Simulation summary

| crystal | case | method | remark | result |
|---|---|---|---|---|
| α-cristobalite SiO2(101) with 4.9 single silanols per nm² | reaction O-Hf(NEtMe)3* + H2O + H2O → O-Hf(NEtMe)2(OH)* + HNEtMe + H2O (co-reactant's ligand exchange; following O-H* + Hf(NEtMe)4 → O-Hf(NEtMe)3* + HNEtMe; the grafted Hf is bonded to one O and one OH of the surface), 1.63 nm² cell | RPBE//r²SCAN+rVV10 | not checked against measurements | co-adsorption energy of both molecules before reaction (negative if bound) -0.51 eV; reaction energy (from the separated reactants to the separated products) -0.96 eV; reaction energy (from the separated reactants to the separated products, at the best site found) -1.20 eV; reaction energy (from the separated reactants to the adsorbed products, before desorption) -0.56 eV; desorption energy of both gaseous products -0.40 eV |
| H-terminated Si(100)-(2×1) (one H per dimer atom) | etch step (*Si)2(*SiH)SiF + HF(g) + H2O(g) → (*Si)2SiF2 + *SiH2 + H2O(g) (HF breaking the Si-Si dimer bond, with H2O as the proton's relay; biaxially strained by -2%), in-plane cell area of 1.14 nm² | HSE06-D3(BJ)//r²SCAN+rVV10 | not checked against measurements | co-adsorption energy of both molecules before reaction (negative if bound) -0.73 eV; reaction energy (from the separated reactants to the separated products) -1.31 eV; reaction energy (from the separated reactants to the adsorbed products, before desorption) -1.51 eV; desorption energy of the gaseous product 0.20 eV |